Computed values

Formula & Symmetry & Case & Method & Remark & Result & measured \\
\hline
Zr4Ti3SnO16 & Pmm2 & - & PBEsol & - & direction-averaged hole mass m$_h$ (harmonic mean) 2.534 m0; maximum phonon frequency at Γ (simulation cell) 817.7 1/cm & - \\
Ca$_2$AuGe$_2$ & C2/m & Ta$_\text{Ca}$ (11-fold site), on 1 of 12 sublattice sites & r2SCAN+SOC & doubtful: it includes the strain energy of another functional's geometry & substitutional energy 3.27 eV & - \\
Sc$_3$AuAl$_2$(110) surface & P4/mmm & 9.6 Å slab & AM05 & doubtful: it includes the strain energy of another functional's geometry & surface formation energy 1.49 J/m2 & - \\
Ba2SiS4 & Ama2 & neutral S-on-Si antisite, 28-atom cell, from the pure elements & r²SCAN & - & E$_f$ 4.51 eV & - \\
BiAlF$_6$ & R$\bar{3}$ & neutral v$_\text{Bi}$, 32-atom simulation cell & r²SCAN & - & net spin magnetic moment per cell 3 μB; maximum site-projected spin moment 0.152 μB & - \\
Ba3As2P & P-62m & neutral P vacancy, 36-atom cell & PBEsol & - & computed width of the largest electronic gap close to E$_F$ 0.339 eV; computed energy gap between occupied and unoccupied states 0.000 eV & - \\
SrMg2Cu2Sn2 & R-3m & (11-20) surface, 11.2 Å film & HSE06 & - & DOS within ~0.2 eV of E$_F$ 0.190 states/eV per atom & - \\
SiC$_2$N$_4$ & Pn$\bar{3}$m & Be$_\text{Si}$, on 1 of 8 sublattice sites & HSE06 & - & computed width of the largest electronic gap close to E$_F$ 4.409 eV; net spin magnetic moment per cell 2 μB; maximum site-projected spin moment 0.120 μB & - \\
Ag$_2$Al$_2$TeSe$_3$ & C2 & - & HSE06 & - & enthalpy of mixing ΔH$_{mix}$ from the I$\bar{4}$2d end members AgAlTe$_2$ and AgAlSe$_2$ 9.884 meV per atom & - \\
ZrV$_2$N$_4$ & Cmcm & - & HSE06 & - & volume 9.5 Å³ per atom & - \\
SnPt$_2$Se$_6$ & P$\bar{3}$1m & nanosheet, 2L & r2SCAN+D3(BJ) & - & CBM depth below vacuum 4.50 eV & - \\
MgHfIr$_2$(110) surface & P4/mmm & 6.8 Å slab & LDA & - & electron work function 4.49 eV & - \\
MgZnBi & - & neutral Mg-on-Zn antisite in a sheet, 24-atom cell, from the pure elements & WC & doubtful: it includes the strain energy of another functional's geometry & E$_f$ -0.23 eV & - \\
Ge3Si3N8 & P-6 & Bi substituting for Si, 1 in 6 & TASK & doubtful: the k-mesh, or the interpolation on it, may be too coarse & net spin magnetic moment per cell 0.498 μB; maximum site-projected spin moment 0.104 μB & - \\
Nb$_4$Co$_2$Ag & Cmmm & - & PET-OMat-S (machine-learned potential) & - & speed of sound (shear waves, polycrystal) 2.931 km/s; Debye temperature from elastic constants 388.9 K & - \\
Sc$_2$CuS(110) surface & Cmcm & 10.5 Å slab & HSE06 & - & computed electronic band gap 0.00 eV & - \\
MnPd9Ni2 & P4/mmm & neutral Mn-on-Pd antisite (site 1 of 4), 48-atom cell & r²SCAN & - & maximum site-projected spin moment 4.184 μB & - \\
Ti$_3$Ge & Pm$\bar{3}$n & Sb$_\text{Ge}$, on 1 of 8 sublattice sites & r2SCAN+rVV10+SOC & - & substitutional energy 0.12 eV & - \\
Sc5Fe & C2/m & (100) surface, 5.1 Å film & PBEsol & - & surface formation energy 1.14 J/m2 & - \\
ScZrNi$_2$(110) surface & Fm$\bar{3}$m & 8.9 Å slab & HSE06 & - & DOS within ~0.2 eV of E$_F$ 0.549 states/eV per atom & - \\
Mo3Al8 & C2/m & Fe substituting for Mo (12-fold site), 1 in 9 & PBEsol & - & DOS within ~0.4 eV of E$_F$ 0.227 states/eV per atom; spin polarization ratio near the Fermi energy 1.29 %; net spin magnetic moment per cell 1.911 μB; maximum site-projected spin moment 1.739 μB & - \\
Sc$_6$CoNiIn$_4$ & I4/mmm & - & MACE-MPA-0 (machine-learned potential) & - & formation energy from the elements -0.44 eV per atom & - \\
LaSc$_3$Lu$_4$S$_{12}$ & Pm & - & PBEsol & - & volume 21.3 Å³ per atom & - \\
Au$_3$Ag$_{12}$In & P4/mmm & neutral Kr$_\text{i}$, supercell size: 32 atoms, reference: pure elements & PBEsol & - & E$_f$ 7.59 eV & - \\
Cs2ThH2S4 & P-1 & - & HSE06 & - & formation energy from the elements -1.32 eV per atom & - \\
Ta$_4$Al$_5$ & I4/mmm & neutral v$_\text{Al}$ (next to 8 Al and 4 Ta), 27-atom supercell, Ta-rich conditions & HSE06 & doubtful: it includes the strain energy of another functional's geometry & E$_f$ 1.37 eV & - \\
K$_2$AuI$_3$Br$_2$ & P$\bar{1}$ & - & r2SCAN+rVV10 & doubtful: it includes the strain energy of another functional's geometry & enthalpy of mixing ΔH$_{mix}$ from the C2/m end members K$_2$AuI$_5$ and K$_2$AuBr$_5$ -0.688 meV per atom & - \\
baddeleyite-type TaNO & - & In$_\text{Ta}$, on 1 of 8 sublattice sites & HSE06 & - & computed width of the largest electronic gap close to E$_F$ 1.364 eV; computed energy gap between occupied and unoccupied states 0.436 eV; net spin magnetic moment per cell 2 μB; maximum site-projected spin moment 0.426 μB & undoped TaNO (P21/c): band gap = 2.5 eV (approximate value) \\
Heusler MnCo$_2$Ge & - & Cu$_\text{Mn}$, on 1 of 8 sublattice sites & PBEsol & - & DOS within ~0.4 eV of E$_F$ 0.530 states/eV per atom; spin polarization ratio near the Fermi energy 37.53 %; net spin magnetic moment per cell 34.3 μB; maximum site-projected spin moment 2.932 μB & - \\
B20 NiSi & P213 & In substituting for Si, 1 in 16 & r2SCAN+rVV10 & - & substitutional energy 0.82 eV & - \\
AgNCO & P2$_1$/m & Li$_\text{Ag}$, on 1 of 8 sublattice sites & HSE06+D3(BJ) & - & computed width of the largest electronic gap close to E$_F$ 4.533 eV; computed energy gap between occupied and unoccupied states 4.533 eV & - \\
Rb$_2$AgCrCl$_6$ & P1 & - & HISS & - & net spin magnetic moment per cell 9 μB; maximum site-projected spin moment 2.915 μB & - \\